Simulation summary

formula	space group	method	remark	ΔH_mix relative to MgCr5Te8 (F-43m) and MgCr5Se8 (F-43m) [meV per atom]
MgCr5Te3Se5	Cm	SevenNet-0 (machine-learned potential)	doubtful: the cell and its end members may not have kept one structure	11.81